reaction Ru(EtCp)(dmpd)* → Ru(dmpd)* + (EtCp)* on Ru(0001) precovered with 7.5 O per nm², 1.59 nm² cell, dmpd: 2,4-dimethylpentadienyl
functional: RPBE//rev-vdW-DF2
remark: DFT didn't follow the whole path; the clean surface's value is doubtful; it binds differently on the clean surface
TS energy shift, covered minus clean surface, gas-referenced: 0.25 eV

reaction MoO* → Mo* + O* on Mo(110) precovered with 10.7 O per nm², simulation cell of 1.12 nm² in the surface plane
functional: r²SCAN+rVV10//rev-vdW-DF2
remark: the same calculation in rev-vdW-DF2 missed its lab check on clean surfaces' barriers; the layer has a lower arrangement that the search missed; the saddle has no imaginary mode on a rigid slab; the layer rearranges into a higher form than its reference, and a lower one may exist
TS energy shift, covered minus clean surface, gas-referenced: 1.85 eV